Computed values

Calculations on GaAlSb2 [Pmc21] with r2SCAN+rVV10, averaged at 300 K yield a ⟨mh*⟩ of 0.48 m₀.
Calculations on bismuth sulfoiodide (BiSI) [#123] with r2SCAN+D4, averaged at 300 K yield a ⟨mh*⟩ of 0.73 m₀.
Calculations on cubic silver tantalate with r2SCAN+rVV10, averaged at 300 K yield a ⟨mh*⟩ of 1.921 m₀.
With r2SCAN+rVV10, averaged at 300 K, we obtain for CrSe [Cccm] a ⟨mh*⟩ of 1.26 m₀.